DFT results

Crystal  Space group  Method  Result
LiAu3O2  R-3m  PBEsol  modulus of rigidity (Hill average) 9.37 GPa; aggregate Young's modulus Y (VRH) 27.22 GPa; C11 113.2 GPa; C12 94.61 GPa; C13 83.25 GPa
FePt3Ni2  P2/m  PBEsol  length of lattice vector a 7.732 Å; b-axis lattice constant 2.678 Å; cell parameter along the c axis 8.051 Å; density 16.11 g/cc; nearest-neighbor distance averaged over all atoms 2.609 Å; angle between the a and c axes of the conventional cell 110.3 degrees